Simulation summary

orthorhombic Y4PoTe5(021) surface in Fdd2, No. 43 | r2SCAN+rVV10 | surface energy per unit area 0.61 J m-2
tetragonal Ni2N in P4/mmm, No. 123 | DFT-r2SCAN | formation energy 0.09 eV/atom
rock-salt HfN(100) surface in Fm-3m, No. 225 | DFT-PBEsol | surface energy per unit area 1.71 J m-2
Ac2NiN in Cmcm | DFT-r2SCAN | formation energy -0.73 eV/atom
Cs3W2Si2N8 in P-4m2 | DFT-r2SCAN | bulk elastic modulus 132 GPa
monoclinic ordered Cs0.5Li0.5Al2SbTe2 in C2, No. 5 | optB86b-vdW | density 4.29 g/cm³ | energy above the convex hull of competing phases 41 meV/atom
rhombohedral Pd4Sn(20-25) surface in R-3m, No. 166 | DFT-r2SCAN | surface energy per unit area 1.26 J m-2
Ba2YO3F in P4/nmm | DFT-r2SCAN | magnetic moment per atom 0.00 μB/atom
monoclinic MgTi8O6 in P2/m, No. 10 | DFT-r2SCAN | formation energy -2.26 eV/atom
Bi3PdGe2O11 in Pnnn | DFT-r2SCAN | cell volume per atom 11.5 Å³ per atom
trigonal PbAlVO5 in P31, No. 144 | r2SCAN+rVV10 | bulk elastic modulus 64 GPa
SrPu2O4 in Pnma | DFT-r2SCAN | calculated energy gap 0.58 eV
monoclinic FeAl7Mo8O24 in Pm, No. 6 | r2SCAN+U | shear modulus 60 GPa | Young's modulus of elasticity 154 GPa
Ni3Al4O9 in P-1 | DFT-r2SCAN | cell volume per atom 9.3 Å³ per atom
tetragonal Mg12SbTe10I in P-4m2, No. 115 | r2SCAN+rVV10 | formation energy -0.98 eV/atom
rhombohedral ordered Hf0.5Ti0.5Ru2Ge in R-3m, No. 166 | DFT-r2SCAN | bulk elastic modulus 239 GPa